Calculated properties

With transition-state theory on r²SCAN+rVV10 (no better than guessing on published processes), we obtain for the initial uptake of bis(ethylcyclopentadienyl)ruthenium after the inhibitor butanal (100 Pa; a layer with a one-molecule gap in each cell wherever it stays) on clean Ru(0001) compared with amorphous Al2O3 with an OH density of 7.2 nm⁻² (gas-phase precursor at a pressure of 10 Pa) (remark: this method missed its lab check on sticking probabilities; first steps on ideal surfaces, not a film's selectivity; one patch of a glass that a learned potential made; the slab has a lower form; this approach missed its lab check on selectivity; uptake on Al2O3 is rough; uptake on Ru(0001) may be too high) a decadic logarithm of the uptake rate ratio r(Ru(0001))/r(Al2O3) at 150 °C of 17.6, a decadic logarithm of the uptake rate ratio r(Ru(0001))/r(Al2O3) at 250 °C of 15.4 and a decadic logarithm of the uptake rate ratio r(Ru(0001))/r(Al2O3) at 350 °C of 13.9.
Calculations on the gas-phase dissociative ionization e⁻ + ZrCl3(Me-amd) → ZrCl2(Me-amd) + Cl⁺ + 2 e⁻ (Me-amd: N,N'-dimethylacetamidinato) with PBE0-D3(BJ)//ωB97X-D3(BJ) (remark: not checked against measurements) yield a thermochemical threshold at 0 K of 17.67 eV.
Calculations on the gas-phase dissociative ionization e⁻ + ScOCl → ScO + Cl⁺ + 2 e⁻ with PBE0-D3(BJ)//ωB97X-D3(BJ) (remark: not checked against measurements) yield a thermochemical threshold at 0 K of 17.68 eV.
Calculations on the gas-phase reaction PtO2 → PtO + O with r²SCAN-D4//PBE0-D3(BJ) (remark: not checked against measurements) yield an enthalpy of reaction at 298 K of 482.0 kJ/mol.
With HSE06 on r²SCAN+rVV10 geometries, we obtain for polar orthorhombic (space group No. 29) HfO2 co-substituted with La (3.12% of cation sites) and Gd (3.12% of cation sites) plus compensating O-site vacancies (1.56% of O sites) (stress-free, single Hf30LaGdO63 special quasirandom structure, collective polarization reversal through the Pbcm intermediate with oxygen crossing the cation planes) (remark: 4f levels left out) a computed band gap (at the transition state) of 4.97 eV.
With r²SCAN, we obtain for the H_i-O_i complex in monoclinic HfZrO4 (HZO) (Pc) (polar orthorhombic phase, Hf and Zr in alternate (001) planes, charge -3, atom: Hf with 8 O at 2.07 to 2.35 Å, 2.1 Å from the defect) a ground-state Bader charge of Hf of 2.62 e and a defect-induced change in the Bader charge on hafnium of -0.04 e.
Calculations on a wurtzite Al0.67Sc0.33N(0001) capacitor with short-circuited Pt(111) electrodes (8 cation planes thick, ordered alloy with zigzag chains of the rarer cation, fcc Pt strained to fit the film, abrupt single-domain model, with 2/3 N added for each outermost cation at its top interface, polarized toward the top interface, at the interface that the polarization points away from) with r²SCAN+rVV10 (remark: not checked against measurements) yield an interfacial N–Pt contact density (N in the film, Pt in the electrode) of 10.9 per nm², a d_min(N_film–Pt_electrode) of 2.09 Å, an average N(film)–Pt(electrode) contact distance of 2.12 Å, an interfacial Sc–Pt contact density (Sc in the film, Pt in the electrode) of 14.5 per nm², a d_min(Sc_film–Pt_electrode) of 2.66 Å and an average Sc(film)–Pt(electrode) contact distance of 3.32 Å.
With PBEsol ΔSCF on HSE06 geometries, we obtain for an O atom (bonded to 2 Al at 1.71 to 1.73 Å with an angle of 140°; 1.5 Å into the amorphous Al2O3 from the interface at the N face (000-1) of Al0.25Ga0.75N) in a stack of Al2O3 on Al0.25Ga0.75N(0001) (remark: atoms' shifts narrowly missed their lab check; one small model of the interface; the glass has partly ordered) a ΔBE(O 1s) vs. the amorphous Al2O3 interior mean of -1.27 eV, a ΔEB(O 1s, initial state) relative to the amorphous Al2O3 interior mean of -1.03 eV and a final-state term of ΔEB(O 1s) relative to the mean line inside the a-Al2O3 of -0.24 eV.